DFT results

Compound  Case  Method  Remark  Ta Bader charge (ground state) [e]  QTAIM charge of Ta in the presence of the core hole, including the hole's charge [e]
bare cubic TaN(100), distorted  surface Ta atom (bonded to 3 N, and to O of the adsorbate; 0.1 Å above the adsorbate-free surface's top heavy atom) beside adsorbed atomic O, coverage 0.65 per nm²  r2SCAN on r2SCAN+rVV10 geometries  the thin slab distorts; the surface is metastable, as it has a lower form; a lower magnetic state wasn't used; a bond of the surface opens  2.01  1.66